First-principles data

HISS gives a Tc atom occupying a Ti lattice site in rutile TiO2 (net magnetization 1 μB (q = +2), 2 μB (q = +1)) (remark: depends on the cell's size; from an extrapolated curve; such barriers missed their lab check, and real ones can be far lower) a classical capture barrier from the configuration-coordinate curves (electron capture at charge +2) of 0.72 eV.
HSE06 on r2SCAN geometries predicts that an O atom (bonded to 2 Ga and 1 Zn; 3.63 Å from the defect) at an O vacancy holding one H (charge +1; as H on metal; the missing O was bonded to 2 Ga and 1 Zn; nearest metals Ga at 1.8 Å, Zn at 2.0 Å, Ga at 2.8 Å, Zn at 3.3 Å and Ga at 3.5 Å) in amorphous In-Ga-Zn oxide (In:Ga:Zn = 1:3:2) (remark: such values missed their lab check; a learned potential made the glass; includes a lasting rearrangement of the glass) has a quadrupole coupling C_Q of ¹⁷O of 5.88 MHz.
transition-state theory on HSE06-D3(BJ)//r2SCAN+rVV10 predicts that the reaction AsH3(g) → AsH2* + H* (dissociative adsorption; AsH2 goes to the Si atom and H to the Ge atom) at the two atoms of one dimer (bare Si and bare Ge) on clean Si0.5Ge0.5(001)-2×1, strained to the lattice of Si (−2.0%) (2.36 nm² cell) (remark: r2SCAN+rVV10 missed its lab check on barriers; one random arrangement of the alloy) has a log10 of the rate constant of crossing the barrier in s⁻¹ (from the adsorbed state, 800 °C) of 9.1 and a log10 of the rate constant of crossing the barrier in s⁻¹ (from the adsorbed state, 1000 °C) of 9.6.
DFT-HSE06 predicts that the Si-Ge pair (Si_Y–Ge_Y) in cubic Y2O3 [Ia-3] (most stable configuration of each charge state) (remark: not checked against measurements) has a lowest principal value of the elastic dipole (positive if it expands the crystal) (charge +2, Fermi level at the valence band top) of -27.6 eV, a middle principal value of the elastic dipole (positive if it expands the crystal) (charge +2, Fermi level at the valence band top) of -21.9 eV and a highest principal value of the elastic dipole (positive if it expands the crystal) (charge +2, Fermi level at the valence band top) of -13.0 eV.
DFT-HSE06 gives the vacancy-Li pair (V_N–Li_Ga) in wurtzite GaN [P63mc] (charge 0, spin 1/2, about Cs symmetry, nucleus: Ga with 4 N at 1.94 to 1.97 Å, 3.08 Å from the atom with the most spin, mean of 2 alike) (remark: this charge is never the stable one) a quadrupole coupling eQVzz/h of ⁶⁹Ga of 7.93 MHz, a field-gradient asymmetry η of 0.57, a net spin on the atom (in its Voronoi cell) of 0.004 electrons, a net s spin on the atom (in its PAW sphere) of 0.001 electrons, a net p spin on the atom (in its PAW sphere) of 0.002 electrons and a net d spin on the atom (in its PAW sphere) of 0.001 electrons.
detailed balance with unit sticking on optB88-vdW//rev-vdW-DF2 predicts that AlH2I surface species on a Ni2Al3(10-11) slab with aluminum termination (remark: the same calculation in rev-vdW-DF2 missed its lab check on binding energies) has a log10 of the desorption rate constant in s⁻¹ (200 °C) of -9.6, a log10 of the desorption rate constant in s⁻¹ (300 °C) of -5.0 and a log10 of the desorption rate constant in s⁻¹ (400 °C) of -1.8.
optB88-vdW//rev-vdW-DF2 gives the reaction Mo(CH2CHCH2)Cp(CO)2* + O* → MoCp(CO)2* + CH2CH(CH2)O* on Mo(321) precovered with 10.8 O per nm² (slab area 1.67 × 10⁻¹⁴ cm² per cell) (remark: the same calculation in rev-vdW-DF2 missed its lab check on clean surfaces' barriers; an adsorbed state may be short-lived; it may split as it lands; the barrier may be far too high, as the path may not begin at the reactant's lowest pose; the surface itself rearranges; the program warned about an electronic state; the layer rearranges into a higher form than its reference, and a lower one may exist; the path's real top is probably higher; only an estimate, as no saddle converged; further bonds break past the saddle) an activation barrier from the separately adsorbed reactants of 4.56 eV.
DFT-r2SCAN predicts that polar o-HfO2 with 6.25% of the cations replaced by Ho and 1.56% of the O sites left vacant as compensation (stress-free, single Hf30Ho2O63 special quasirandom structure, lowest-barrier path found without constraints for polarization reversal in 32 formula units) (remark: not checked against measurements) has a switching barrier of 55.5 meV per formula unit.
r2SCAN+rVV10 gives a surface Zr atom (bonded to 6 O, and to Cl of the adsorbate; 1.3 Å below the adsorbate-free surface's top heavy atom; one of 4 alike) beside reacted SiMeCl3 (split into CH3Cl2Si (on O and Zr) and Cl (on Zr)) on bare (-111) surface of monoclinic ZrO2 (adsorbed at a surface density of 0.75 × 10¹⁴ per cm²) (remark: other products may be lower) a shortest bond length Zr-O of 2.06 Å, a longest bond length Zr-O of 2.21 Å and a bond length Zr-Cl (to the adsorbate) of 2.64 Å.
DFT-r2SCAN gives an Os atom occupying a B lattice site in HfB2 (hafnium boride) [P6/mmm] a Bader charge of Os of -1.60 e, a magnetic moment of Os of 0 μB, a relaxation volume of 19.1 Å³, a shortest Os-B distance of 2.01 Å and a shortest Os-Hf distance of 2.60 Å.
r2SCAN+rVV10 gives a Pca2_1 HfO2 (100) slab in vacuum (6 cation layers) (P ∥ c, bare 1×2 slab cell, 2 La-for-Hf substitution(s) and 1 O vacancy per 51 Å², dopants mid-film) (remark: not checked against measurements; the doped film is only metastable) a mean change on doping in the bond vectors of cation layer 1 (counted from the surface, mean of both faces) of 0.21 Å, a mean change on doping in the bond vectors of cation layer 2 (counted from the surface, mean of both faces) of 0.26 Å and a mean change on doping in the bond vectors of cation layer 3 (counted from the surface, mean of both faces) of 0.28 Å.
r2SCAN + one-dimensional multiphonon theory with HSE06 coupling gives interstitial F in alpha-quartz SiO2 [P3221] (total spin moment of 0 μB in the +1 charge state and 1 μB in the 0 charge state, with a metastable structure in the 0 charge state) (remark: the same atoms are lower as another defect; such values missed their lab check badly, and real capture can be far faster) a direct multiphonon capture cross-section at 300 K (hole capture at charge 0) of 1.2e-22 cm².
DFT-r2SCAN gives the vacancy-N pair (V_Zn–N_O) in InGaZnO4 (indium gallium zinc oxide) [P2/m] (ordered cation arrangement, at the O site with 2 Ga and 2 Zn nearest neighbours, mean distance 1.99 Å, net magnetization 1 μB in charge state +2 and 2 μB in charge state +1, metastable structure in charge state +2) (remark: the same atoms are lower as another defect; from an extrapolated curve; such values missed their lab check) a relaxation energy (charge +2, from the geometry of charge +1) of 0.95 eV and a Huang Rhys factor (charge +2, from the geometry of charge +1) of 38.
DFT-r2SCAN gives O_i near the HfO2/GaN(0001) interface (5.4 Å into the GaN from interface 2, the N face, (000-1), of GaN against HfO2, bonded to 4 Ga at charge +2, bonded to 2 Ga + 1 N at charge 0, Fermi level at the VBM of GaN, against O2 molecules) (remark: one site in one model; not checked against measurements) a formation energy (charge 0) of 1.59 eV.
r2SCAN ΔSCF on r2SCAN+rVV10 geometries predicts that a surface Hf atom (bonded to 5 O and H; 0.8 Å below the adsorbate-free surface's top heavy atom; one of 2 alike) beside reacted trisilylamine (split into H8NSi3 (on Hf and O) and H (on Hf)) on bare (001) surface of monoclinic HfO2 (adsorbed at a surface density of 0.95 × 10¹⁴ per cm²) (remark: its lab check passed, but had no case like this; the surface is metastable, as it has a lower form; its calibration, in a metal, may not carry over; other products may be lower; less sure for a transition metal in a compound) has a core-level Hf 4f7/2 binding energy (from the vacuum level of the adsorbate-free surface, calibrated to one measured line) of 22.12 eV.
r2SCAN-D4//ωB97X-D3(BJ) predicts that the BBr3···CH3SH precursor complex on the gas-phase protolysis pathway to BBr2SCH3 + HBr (spin multiplicity 1) (remark: not checked against measurements) has an enthalpy at 298 K relative to the separated reactants of -48.5 kJ/mol.